DFT results

r2SCAN+rVV10 run on trigonal Br₆CdRu (space group P312) finished: net magnetic moment μ = 0.0 μ_B/atom
DFT (r2SCAN) run on KAuSe2 (space group P4/mbm) finished: net magnetic moment μ = 0.0 μ_B/atom
r2SCAN+rVV10 run on tetragonal AlPS₄ (space group I4̄) finished: net magnetic moment μ = 0.0 μ_B/atom
DFT (r2SCAN) run on monoclinic Eu₂O₉Sc₅ (space group C2/m) finished: net magnetic moment μ = 0.0 μ_B/atom